First-principles data

compound	space group	case	functional	remark	result
initially clean Mo(100) surface with Cl at a coverage of 5.1 × 10¹⁴ cm⁻²	-	recoil ejection of MoCl from the surface, outward-normal kick to the whole MoCl group incl. shared ligands, 9 Mo-Mo and 1 Cl-Mo bonds to the surface, Mo 2.12 Å below the highest atom, 0.79 nm² cell, 0 K, single trajectory at 8.187 eV recoil	r2SCAN molecular dynamics	-	maximum pull-back force F_max(MoCl) 4.23 eV/Å; distance risen by the MoCl when the restoring force peaks 0.79 Å; polar angle of the MoCl flight direction upon escape from the surface 41 deg; lateral kinetic energy of MoCl as it clears the surface 0.28 eV; rotation-vibration kinetic energy of the MoCl fragment as it breaks free of the surface 0.28 eV; slab kinetic energy as MoCl clears the surface 0.27 eV
In-Ga-Zn oxide (amorphous, 1:3:6 metal atomic ratio)	-	Zn atom (bonded to 4 O; 3.07 Å from the defect) at interstitial H (charge +1; as a hydroxyl; nearest metals Zn at 2.3 Å, Zn at 2.4 Å, Ga at 2.5 Å, Zn at 2.6 Å and Ga at 2.7 Å)	LAK on r2SCAN geometries	such values missed their lab check; a learned potential made the glass	zinc-67 quadrupolar coupling C_Q -15.9 MHz
cubic GaAs	-	defect pair of carbon replacing arsenic and an arsenic monovacancy (C_As–V_As), charge +1, spin 1/2, about Cs symmetry, nucleus: Ga with 4 As at 2.45 to 2.47 Å, 3.99 Å from the atom with the most spin	r2SCAN on HSE06 geometries	this charge is never the stable one; the isotropic part lacks core polarization; in a test radical the isotropic part was over 25% off the all-electron value	isotropic hyperfine parameter a(⁶⁹Ga) 44.0 MHz; axial hyperfine coupling constant b of ⁶⁹Ga (with A∥ = a + 2b) 4.28 MHz
hexagonal GaN	-	defect pair of cadmium replacing gallium and zinc replacing gallium (Cd_Ga–Zn_Ga), charge 0, spin 1, about C1 symmetry, nucleus: N with 3 Ga at 1.94 to 1.95 Å and 1 Cd at 2.23 Å, 3.57 Å from the atom with the most spin	r2SCAN on HSE06 geometries	-	¹⁴N nuclear quadrupole coupling constant 1.20 MHz; local spin population from Voronoi analysis 0.289 electrons
amorphous Al2O3 between Mo(110) electrodes with 6.2 more O per nm²	-	Mo atom (bonded to 1 O at 2.47 Å, 1 Cl at 2.48 Å and 9 Mo at 2.53 to 3.23 Å; bonded to the added Cl; in the electrode's outer plane) at interstitial Cl (2.2 Å into the amorphous Al2O3 from the electrode's outer plane) in a stack	r²SCAN	one small model of the interface; the stack has a lower, rebuilt form; includes a wider rearrangement of the stack	ground-state QTAIM charge of Mo 0.28 e
bromellite (BeO)	-	potassium interstitial (K_i)	r²SCAN	the guest may have taken a host atom's site; this charge state isn't settled	minimum K–O interatomic distance in charge state -3 2.13 Å
c-BP	-	vanadium replacing boron	DD-RSH-CAM	this method missed its lab check	only stable charge state q 0.00 e
the reaction Ir(C2H4)2(acac)* → Ir(C2H4)2* + acac* on Ir(111) precovered with 23.0 B per nm²	-	1.61 nm² cell, acac: acetylacetonate	optB88-vdW//rev-vdW-DF2	the same calculation in rev-vdW-DF2 missed its lab check on clean surfaces' barriers; the layer has a lower arrangement that the search missed; the barrier may be too high, as the path starts above the reactants' lowest state; the search may have missed a lower arrangement of the layer; the saddle is mainly another motion than the bond's breaking; the clean surface's value is doubtful	ΔΔE_TS (covered − clean, each vs. gas phase) -0.04 eV
(101) surface of α-cristobalite SiO2 with 4.9 Q³ silanols/nm²	-	band of the Si-O stretch of OH bonded to Hf and Si (one mode per cell) at the reacting site after the step O-Hf(NEtMe)(OH)2* + H2O → O-Hf(OH)3* + HNEtMe (earlier: Hf(NEtMe)4 binds at O-H and loses NEtMe as HNEtMe, then H2O replaces the grafted group's NEtMe with OH, releasing HNEtMe (twice)), lateral cell size 1.6 nm²	PBEsol	such values missed their lab check in r2SCAN+rVV10; the product may have lower forms	ν̃_harm 829 1/cm
ScAl	Pm-3m, no. 221	vacancy-assisted silver migration, on the Sc sublattice, in a pair with one Sc vacancy	PBEsol on r2SCAN geometries	not checked against measurements; the whole cell distorts, so it may depend on the cell's size; an upper bound; activation energies built on it missed their lab check	E_m (3D) 1.65 eV; E_saddle,max (solute hops) − E_min (solute–vacancy pair) 1.51 eV
PtAl2	Fm-3m, no. 225	vacancy-assisted zirconium migration, on the Al sublattice, in a pair with one Al vacancy	r²SCAN	-	Bader charge on Zr at the saddle point 1.74 e; magnetic moment of Zr at the transition state 0 Bohr magnetons; V_rel (saddle point) 4.7 Å3; shortest Zr–Pt separation in the transition-state geometry 2.61 Å; shortest Zr–Al separation in the transition-state geometry 3.04 Å
a-InGaZnO4 with 6.9 surface OH sites per nm²	-	band of the bend of OH bonded to Ga and W (mixed with the W-F stretch of F bonded to W; the lower in wavenumber of 2 such; one mode per cell) at the reacting site before the step O-H* + O-WF5* → (O)2WF4* + HF (earlier: WF6 binds at O-H and loses F as HF), lateral cell size 1.2 nm²	rev-vdW-DF2	such values missed their lab check in r2SCAN+rVV10; one small patch, and a learned potential made the glass	ν̃_harm 662 1/cm
amorphous InGaO_x (In/Ga = 1/2)	-	O atom (bonded to 2 In and 2 Ga; 3.71 Å from the defect) at an O vacancy holding one H (charge -1; as H on metal; the missing O was bonded to 1 In and 3 Ga; nearest metals Ga at 1.4 Å, Ga at 2.0 Å, Ga at 2.3 Å, In at 3.1 Å and Ga at 3.3 Å)	HSE06 on r2SCAN geometries	such values missed their lab check; a learned potential made the glass; metals trap two of the electrons, and in HSE06 such forms are almost never as stable as charge +1	C_Q(¹⁷O) -4.12 MHz
a-Si:H (10% H, H12Si108 cell)	-	reaction Si-H + CH3OH → Si-OCH3 + H2 of one molecule with one Si-H bond, one typical site, bond length 1.5 Å, first shell of attacked Si: H 1.50 Å, Si 2.38 Å, Si 2.39 Å, Si 2.41 Å, first shell of leaving H: 1 Si	rev-vdW-DF2 on r2SCAN+rVV10 geometries	barely checked against measurements; a learned potential made the glass; probably about 0.2 eV too low, to judge by coupled cluster on molecules	activation energy relative to the molecule's lowest-energy state next to the bond 2.37 eV
amorphous InZnO_x (In/Zn = 2/1)	-	In atom (bonded to 6 O; 3.61 Å from the defect) at two interstitial H from a split H2 (charge 0; as one H on metal and a hydroxyl; the metals nearest to either H are Zn at 1.6 Å, Zn at 2.4 Å, In at 2.5 Å, Zn at 2.6 Å and In at 2.7 Å)	LAK on r2SCAN geometries	such values missed their lab check, which had only other elements; a learned potential made the glass	¹¹⁵In nuclear quadrupole coupling constant (C_Q) -190 MHz
Ge(100)-(2×1), with one SH and one H on each dimer, and every SH on the same side of the row	-	band of the bend of SH bonded to Ge (one mode per cell) at the reacting site after the step S-H* + MoO2Cl2 → S-MoO2Cl* + HCl, 1.3 nm² cell	PBEsol	not checked against measurements; the product may have lower forms	absolute IR intensity A per cell (E-field perpendicular to the surface) 0.6 km/mol